{"compound": "Ir3B2", "space_group": "Fdd2", "system": "neutral Ir vacancy (site 1 of 2), 30-atom cell", "method": "r2SCAN", "DOS within ~0.4 eV of EF [states/eV per atom]": 0.495}
{"compound": "MgY2Ag", "space_group": "Fm-3m, cubic", "system": "copper substitutional on silver, substituted fraction x = 1/8", "method": "PBEsol", "DOS within ~0.4 eV of EF [states/eV per atom]": 1.051}
{"compound": "Co6Ni3Cu", "space_group": "Amm2, orthorhombic", "system": "neutral nickel vacancy (next to 8 Co, 2 Cu and 2 Ni), calculated in a cell of 30 atoms", "method": "vdW-DF-C09", "DOS within ~0.4 eV of EF [states/eV per atom]": 1.102, "spin polarisation in the vicinity of the Fermi level [%]": -67.53, "total spin moment ms of the cell [μ_B]": 34.79, "maximum site-projected spin moment [μ_B]": 1.660}
{"compound": "NiAl2O4", "space_group": "I41/amd", "method": "LDA+SOC", "DOS within ~0.4 eV of EF [states/eV per atom]": 0.447, "maximum site-projected spin moment [μ_B]": 1.532, "largest magnitude of the atomic orbital moment μL [μ_B]": 0.260}
{"compound": "MgTi2Rh3", "space_group": "P4/mmm", "system": "neutral Rh vacancy (next to 4 Mg, 6 Rh and 4 Ti), 24-atom cell", "method": "HSE06", "DOS within ~0.4 eV of EF [states/eV per atom]": 0.458}
{"compound": "CrB-type nickel monoboride", "system": "tin substitutional on nickel, substituted fraction x = 1/12", "method": "MS-B86bl", "DOS within ~0.4 eV of EF [states/eV per atom]": 0.405}
{"compound": "Sr2Pt4Zn3Al", "space_group": "P-4m2, tetragonal", "system": "copper substitutional on platinum (site 2 of 3), 25% Cu substitution", "method": "revTPSS", "DOS within ~0.4 eV of EF [states/eV per atom]": 0.414}
{"compound": "MgPd6Zn5", "space_group": "Cmmm", "system": "neutral Mg-on-Zn antisite (site 3 of 3), 36-atom cell", "method": "HSE06", "DOS within ~0.4 eV of EF [states/eV per atom]": 0.196}
{"compound": "hcp silver", "system": "substitutional antimony atom, 5.56% Sb substitution", "method": "r2SCAN", "DOS within ~0.4 eV of EF [states/eV per atom]": 0.276}
{"compound": "ScPtZn", "space_group": "P31m, trigonal", "method": "PBEsol", "DOS within ~0.4 eV of EF [states/eV per atom]": 0.668}
{"compound": "CoRhPtAl4", "space_group": "C2/m, monoclinic", "method": "HSE06", "DOS within ~0.4 eV of EF [states/eV per atom]": 0.257, "energy relative to the composition-weighted average of Co2PtAl4 and Rh2PtAl4 in their R-3m forms [meV atom⁻¹]": 7.090}
{"compound": "Sr6AuN", "space_group": "C2/m, monoclinic", "system": "neutral strontium vacancy (9-fold site), calculated in a cell of 32 atoms", "method": "HSE06", "DOS within ~0.4 eV of EF [states/eV per atom]": 0.630}
{"compound": "YNi4In", "space_group": "F-43m, cubic", "method": "r2SCAN+SOC", "DOS within ~0.4 eV of EF [states/eV per atom]": 0.752}
{"compound": "Sr4BiP2", "space_group": "I-42d, tetragonal", "system": "lead substitutional on bismuth, substituted fraction x = 1/4", "method": "rev-vdW-DF2", "DOS within ~0.4 eV of EF [states/eV per atom]": 0.645}
{"compound": "CoNbGe2", "space_group": "P4/nmm, tetragonal", "method": "optPBE-vdW", "DOS within ~0.4 eV of EF [states/eV per atom]": 0.654}
{"compound": "FeIr6Pt", "space_group": "P4/mmm, tetragonal", "system": "neutral platinum vacancy, calculated in a cell of 32 atoms", "method": "HSE06", "DOS within ~0.4 eV of EF [states/eV per atom]": 0.740, "maximum site-projected spin moment [μ_B]": 3.684}
{"compound": "A15 Cr3Ir", "system": "tin substitutional on iridium, 12.5% Sn substitution", "method": "optB88-vdW", "DOS within ~0.4 eV of EF [states/eV per atom]": 1.310}
{"compound": "WCo4NiSi9", "space_group": "R3m", "system": "neutral Si vacancy (site 5 of 9), 45-atom cell", "method": "HSE06", "DOS within ~0.4 eV of EF [states/eV per atom]": 0.216}
{"compound": "CaPt4Si2", "space_group": "P42/mnm", "system": "neutral Pt-on-Si antisite, 28-atom cell", "method": "r2SCAN", "DOS within ~0.4 eV of EF [states/eV per atom]": 0.401}
{"compound": "CaRh3Ga2", "space_group": "P6/mmm, hexagonal", "method": "HSE06", "DOS within ~0.4 eV of EF [states/eV per atom]": 0.382}
{"compound": "Ca3ZnO", "space_group": "R-3m, rhombohedral", "method": "PBEsol", "DOS within ~0.4 eV of EF [states/eV per atom]": 0.627}
{"compound": "BaAu2GaSi", "space_group": "Cmme, orthorhombic", "system": "palladium substitutional on gold (4-fold site), substituted fraction x = 1/12", "method": "HSE06", "DOS within ~0.4 eV of EF [states/eV per atom]": 0.424}
{"compound": "Ta6Nb2CN3", "space_group": "P2/m, monoclinic", "system": "tungsten substitutional on niobium, substituted fraction x = 1/4", "method": "HSE06", "DOS within ~0.4 eV of EF [states/eV per atom]": 0.319}
{"compound": "Ti3Nb3Si4", "space_group": "Amm2", "system": "Hf substituting for Ti (6-fold site), 1 in 9", "method": "PBEsol", "DOS within ~0.4 eV of EF [states/eV per atom]": 0.416}